Simulation summary

AgAu3La2Si4 in P-4m2, Pd_Au (5-fold site), 1 in every 12 substituted | SG4 (remark: doubtful: it includes the strain energy of another functional's geometry) | substitutional energy: -0.85 eV
CuRh2Ge in Fm-3m, Ru_Rh, 1 in every 16 substituted | PET-OMat-S (machine-learned potential) | substitutional energy: 0.69 eV
NbS2, Se_S in a sheet, 1 in every 24 substituted | HSE (remark: doubtful: it includes the strain energy of another functional's geometry) | substitutional energy: -1.11 eV
SnAl5Sr5 in P-6m2, Pb_Al (3-fold site), 1 in every 20 substituted | optB88-vdW (remark: doubtful: it includes the strain energy of another functional's geometry) | substitutional energy: -0.07 eV
YVO4 in C2/c, Na substituting for Y, 1 in 4 | r²SCAN | substitutional energy: 10.15 eV
SrHfO3 in Pnma, In substituting for Hf, 1 in 8 | r2SCAN+D3(BJ) (remark: doubtful: it includes the strain energy of another functional's geometry) | substitutional energy: 8.34 eV
CuZrGe in Pnma, Hf_Zr, 1 in every 8 substituted | vdW-DF2 (remark: doubtful: it includes the strain energy of another functional's geometry) | substitutional energy: 0.37 eV
Al2Cu3Y in Cmcm, La_Y, 1 in every 4 substituted | HSE | substitutional energy: -0.19 eV